## Sr2GeN2 (Cmce), (110) surface, 9.7 Å film
r2SCAN+rVV10 results
E_vac − E_CBM: 2.14 eV

## calcium metagermanate perovskite (Pnma, orthorhombic), (001) face, 10.5 Å slab
DFT-r2SCAN results
E_vac − E_CBM: 4.28 eV

## RbIrTe₂ (R3̄m, rhombohedral), (112̄0) face, 10.3 Å slab
WC results
E_vac − E_CBM: 3.20 eV

## Ga4Al2AsSb5 (C2), (100) surface, 6.4 Å film
r2SCAN+D3(BJ)-ATM results
E_vac − E_CBM: 4.69 eV

## MgY₂F₈ (C2/m, monoclinic), (010) face, 10.5 Å slab
r2SCAN+D3(BJ)+SOC results
E_vac − E_CBM: 1.67 eV

## SrO2 (Immm), (100) surface, 18.9 Å film
HISS results
E_vac − E_CBM: 0.73 eV

## PbFe₂SnO₆ (Pmn2₁, orthorhombic), (010) face, 11.0 Å slab
DFT-HSE06 results
remark: not the ground state; doubtful
E_vac − E_CBM: 3.49 eV

## Rb4SeTe (R-3m), (11-20) surface, 11.6 Å film
DFT-HSE06 results
E_vac − E_CBM: 1.60 eV

## Ag₂HgGeSe₂Te₂ (Fmm2, orthorhombic), (110) face, 12.3 Å slab
DFT-r2SCAN results
remark: doubtful: the cells may differ in a second way, such as a distortion that only some of them made, so their differences needn't come from the stated change
E_vac − E_CBM: 4.82 eV

## Hg₃ZrSe₂Br₆ (P2₁/c, monoclinic), (001) face, 20.3 Å slab
DFT-HSE06 results
E_vac − E_CBM: 4.33 eV

## CoTeI, 2D slab
DFT-PBEsol results
E_vac − E_CBM: 4.15 eV

## Cd3Se2Te (Fdd2), (010) surface, 19.8 Å film
DFT-r2SCAN results
E_vac − E_CBM: 4.43 eV

## Na3Tl2Br5 (C2/m), (100) surface, 18.9 Å film
DFT-PBEsol results
E_vac − E_CBM: 2.93 eV

## Li₃Ba₂TaN₄ (C2/c, monoclinic), (001) face, 14.4 Å slab
BEEF-vdW results
E_vac − E_CBM: 2.00 eV

## IrAsTe (Pca2₁, orthorhombic), (010) face, 12.3 Å slab
DFT-PBEsol results
E_vac − E_CBM: 4.52 eV

## Ta₂VO₆ (C2/m, monoclinic), (010) face, 5.6 Å slab
TM results
E_vac − E_CBM: 2.83 eV